Simulation summary

NbAuAl₂ (P4/mmm)
functional: r2SCAN meta-GGA
distance between the nearest gold and aluminum atoms: 2.80 Å
distance between the nearest niobium and aluminum atoms: 2.80 Å

PtInBi (F4̄3m)
functional: r2SCAN meta-GGA
distance between the nearest platinum and bismuth atoms: 2.87 Å
distance between the nearest platinum and indium atoms: 2.87 Å

Sc₃Te (Pnma)
functional: r2SCAN meta-GGA
distance between the nearest scandium and tellurium atoms: 2.89 Å

Hf2CuZn (Amm2)
functional: r2SCAN meta-GGA
distance between the nearest copper and zinc atoms: 2.51 Å
distance between the nearest hafnium and copper atoms: 2.78 Å
distance between the nearest hafnium and zinc atoms: 2.78 Å